r2SCAN+D3(BJ) predicts that Hf3ZrS3Se5 [Cm] has a lattice parameter a of 25.16 angstrom, a b lattice parameter of 3.709 angstrom, a cell length c of 6.419 angstrom, a volumetric mass density of 6.405 g cm⁻³, an avg. NN distance r_NN of 2.589 angstrom and a lattice parameter β (conventional cell) of 104.7 degrees.
DFT-LDA predicts that Ba2ScTaO6 [P4/mmm] (-0.5% [001] uniaxial strain) has an atomic volume of 13.4 Å³/atom.
DFT-LDA gives Be2HgSe3 [Cc] (remark: doubtful: it includes the strain energy of another functional's geometry) a formation energy from the elements of -0.58 eV/atom.
DFT-LDA gives C20H16 [P-1] (under an applied pressure of 4.5 GPa) a calculated energy band gap of 2.59 eV.
r2SCAN meta-GGA predicts that InTe2 [P-3m1] has an elastic modulus C13 of 35.47 GPa, an elastic modulus C33 of 67.37 GPa, an elastic modulus C44 of 8.54 GPa, a VRH Poisson's ratio of 0.372, a longitudinal acoustic velocity (polycrystalline average) of 3.136 km s⁻¹ and a transverse sound velocity v_t of the polycrystalline aggregate of 1.416 km s⁻¹.
PBE0 gives Lu3CuSiSe7 [P63] (on the lattice of La3CuSiSe7) a calculated energy band gap of 3.47 eV.
HSE06 hybrid DFT gives KB6 [Pm-3m] a VRH Poisson's ratio of 0.178, a longitudinal acoustic velocity (polycrystalline average) of 11.27 km s⁻¹, a transverse sound velocity v_t of the polycrystalline aggregate of 7.051 km s⁻¹ and a θ_D^el of 1051 K.
DFT (PBEsol) predicts that LaMn2Ge2N [Cmmm] has a total magnetic moment per atom of 0.00 Bohr magnetons per atom.
HSE06 hybrid DFT gives LuSbO4 [I41/a] a calculated smallest direct gap of 4.322 eV.
SG4 predicts that Lu3Ru2Zn4 [C2/m] has an atomic volume of 17.7 Å³/atom.
r2SCAN meta-GGA gives Ta4Ir5P5 [I-4] (under an applied pressure of 6 GPa) (remark: doubtful) an electron effective mass of 0.50 m_e.
HSE06+BSE gives Mg2Ta2O7 [C2/m] (-1.5% [100] uniaxial strain, lateral dimensions fixed) a 50th-percentile optical transition energy of 9.092 eV.